Calculated properties

* Mo2Ir5Pt (space group Amm2): hybrid DFT (HSE06) (remark: doubtful: it includes the strain energy of another functional's geometry) formation energy referenced to the P63/mmc phases of MoIr3 and MoPt3 43.55 meV/atom